r²SCAN predicts that ScMnRuSi2 (space group I-4m2) has a net spin moment of 0.57 μB/atom.
r²SCAN gives the (010) surface of CaMg2S3 (space group Immm) (8.1 Å film) a calculated Eg^dir of 3.773 eV.
DFT-LDA gives Sn4GeSSe9 (space group Cm) (remark: doubtful: the gap is so narrow that the bands may be inverted) a hole effective mass (harmonic mean over directions) of 0.383 m_0.
GGA-PBEsol predicts that a neutral Sr-on-Pd antisite (site 1 of 4) in Sr2Pd3AsP2 (space group Immm) (32-atom cell, from the pure elements) has a defect formation enthalpy ΔHf of 1.13 eV.
r²SCAN gives the (100) surface of Cu8In (space group I4/mmm) (7.8 Å film) (remark: doubtful) an E_vac − EF of 4.48 eV.
GGA-PBEsol gives Al3GaSb3As (space group R3m) an average volume per atom of 27.5 Å3/atom.
BLYP gives A15 V3Ni an electronic density of states near the Fermi level (within about 0.4 eV) of 1.337 states/eV per atom.
rMS-RPBEl predicts that the point defect Au(Mn)^× in MnAu5Al (space group P4/mmm) (28-atom cell) has an electronic density of states near the Fermi level (within about 0.4 eV) of 0.312 states/eV per atom, a spin polarization around the Fermi energy of -2.60 %, a M_tot per cell of 4.648 μB and a largest atomic spin magnetic moment of 4.314 μB.